Simulation summary

Compound  Space group  Case  Theory  Remark  Result  measured
FeCoMn4O8  F-43m, No. 216  -  DFT (r2SCAN)  -  largest on-site spin moment 3.990 μB  -
FeZnAsCl  Cm  +2.4% biaxial strain in the (001) plane  PBE+D3(BJ)  -  largest on-site spin moment 3.186 μB; energy difference ΔE with respect to the unstrained lattice 4.865 meV atom⁻¹; direction-averaged in-plane stress σip (positive for tension) 1.530 GPa  -
FeCoGeSi  P2_1, No. 4  -  DFT (PBE)  -  largest on-site spin moment 0.802 μB  -
K6IrCrF12  R-3m, No. 166  -  rSCAN  -  largest on-site spin moment 2.746 μB  -
K2CrO3  Cmce, No. 64  -  DFT (r2SCAN)  -  largest on-site spin moment 1.750 μB  -
CrSnTe3  -  two-dimensional (2D) nanosheet  MS2  -  largest on-site spin moment 2.766 μB  -
MgFeZn8O10  P1, No. 1  -  DFT (r2SCAN)  -  largest on-site spin moment 3.710 μB  -
Li3Fe3PdO8  R-3m, No. 166  +0.8% biaxial strain in the (0001) plane  revTPSS  -  largest on-site spin moment 4.032 μB  -
Mg3LaMn4O12  Im-3, No. 204  -  DFT (r2SCAN)  -  largest on-site spin moment 3.150 μB  -
CuZnO2  P-6m2, No. 187  -  DFT-LDA  doubtful  largest on-site spin moment 0.000 μB  -
spinel manganese gallium oxide  -  -  DFT (PBE)  -  largest on-site spin moment 3.910 μB  ordered moment = 3.6 μB (cubic, for Mn, 4.2 K)
hexagonal gadolinium(III) oxide  P-3m1, No. 164  -  WC  -  largest on-site spin moment 7.003 μB  -